Computed values

1. Ga4AgCuAs2Te4 (space group C222): GGA-PBEsol GH 24.76 GPa, aggregate Young's modulus Y (VRH) 64.85 GPa, maximum phonon frequency at Γ (simulation cell) 243.0 cm-1, formation energy referenced to the I-4m2 phases of CuGa2AsTe2 and AgGa2AsTe2 4.939 meV/atom, Poisson's ratio (Voigt–Reuss–Hill average) 0.310, longitudinal acoustic velocity (polycrystalline average) 3.925 km s⁻¹
2. Mg6HfO8 (space group Fm-3m): PET-OMat-S (machine-learned potential) GH 85.32 GPa, aggregate Young's modulus Y (VRH) 208.8 GPa, elastic constant C11 204.9 GPa, elastic constant C12 86.25 GPa, elastic constant C44 108.8 GPa, Poisson's ratio (Voigt–Reuss–Hill average) 0.223